{"compound": "a-InGaZnO4 cooled at a rate of 3 × 10¹² K/s", "system": "Ga atom (bonded to 4 O; to 5 O without the defect; 2.73 Å from the defect) at interstitial H (charge -1; as H on metal; nearest metals In at 1.7 Å, Zn at 2.5 Å, Ga at 2.7 Å, Ga at 2.7 Å and Ga at 3.6 Å)", "method": "r²SCAN", "remark": "such values missed their lab check; a learned potential made the glass; usually not the lowest form at this charge; includes a lasting rearrangement of the glass; the sign means little, as η is near 1", "quadrupole coupling C_Q of ⁷¹Ga [MHz]": 11.3, "field-gradient asymmetry η": 0.99}